Q: What does rev-vdW-DF2 give for the band of the wag of SiH2 bonded to Cl and O (one mode per cell) at the reacting site after the step O-SiMe3* + SiH2Cl2 → O-SiH2Cl* + SiMe3Cl (earlier: SiMe3(NMe2) binds at O-H and loses NMe2 as HNMe2) on (101) surface of α-cristobalite SiO2 with 4.9 Q³ silanols/nm² (simulation cell of 1.6 nm²) (remark: not checked against measurements; the product may have lower forms)?
A: The integrated IR absorption intensity per cell, polarised along the surface normal is 26 km/mol.